RPBE//r2SCAN+rVV10 run on a-Al2O3 with 7.2 F/nm², ligand transfer F* + Zn(CH3)2 → CH3* + ZnF(CH3), which hands CH3 to a top Al atom (originally bonded to 2 O and 2 F), surface unit cell of 1.11 nm² (remark: not checked against measurements; one patch of a glass that a learned potential made; the surface is metastable, as it has a lower form) finished: E(most strongly bound state found) − E(separated reactants) = -0.17 eV, energy of the separated products relative to the most strongly bound state found = 0.88 eV
HSE06-D3(BJ)//r2SCAN+rVV10 run on InF3(01-12) surface, ligand transfer F* + AlCl(CH3)2 → CH3* + AlFCl(CH3), which hands CH3 to a top In atom (originally bonded to 6 F), surface unit cell of 1.17 nm² (remark: not checked against measurements) finished: E(most strongly bound state found) − E(separated reactants) = -2.98 eV, energy of the separated products relative to the most strongly bound state found = 2.57 eV
r2SCAN+rVV10 run on fluorine-terminated m-HfO2(-111) with a F surface density of 18.3 nm⁻², ligand transfer F* + AlCl(CH3)2 → CH3* + AlFCl(CH3), which hands CH3 to a top Hf atom (originally bonded to 5 F and 3 O), surface unit cell of 1.31 nm² (remark: not checked against measurements; the starting site has a lower form; the surface is metastable, as it has a lower form) finished: E(most strongly bound state found) − E(separated reactants) = -1.57 eV
r2SCAN+rVV10 run on fivefold-coordinated site on the α-AlF3 (01-12) surface, ligand transfer F* + SiCl4 → Cl* + SiFCl3, which hands Cl to a top Al atom (originally bonded to 5 F; already with 1 Cl in place of as many F), surface unit cell of 1.92 nm² (remark: not checked against measurements) finished: E(most strongly bound state found) − E(separated reactants) = -1.31 eV